Within r2SCAN molecular dynamics, one impact of a neutral 5 eV F atom on monolayer hexagonal BN (h-BN), freestanding (incident along the normal, on a line that passes 0.71 Å from B at the top and 0.73 Å from N at the top, slab at 0 K) (remark: not checked against measurements; one trajectory, not a mean) is found to have a z$_{top}$ − z_F for the F that stays, relaxed, with z$_{top}$ the host's highest atom of -1.9 Å and a number of bonds of the slab remaining broken among retained atoms, after relaxation of 0.00.